Calculations on Al on the Ga site paired with Sn on the Ga site in InGaZnO4 (space group P2/m) (Ga and Zn ordered in rows, charge +1, atom: O with 1 Al at 1.83 Å, 1 Sn at 1.99 Å and 1 Zn at 2.03 Å, 1.8 Å from the defect) with PBEsol ΔSCF on r2SCAN geometries (remark: such values missed their lab check) yield an O 1s BE shift referenced to the same crystallographic site in the pristine host of 0.65 eV and an O 1s core-level binding energy shift relative to the average over O sites in the perfect crystal of 0.92 eV.